Simulation summary

Q: What does r2SCAN give for the (010) Mn$_4$FeCo$_3$ surface (Immm, #71)?
A: The work function is 4.47 eV.

Q: What does r2SCAN give for the (10-1) surface of Y5ZrN6 (C2/m)?
A: The work function is 1.88 eV.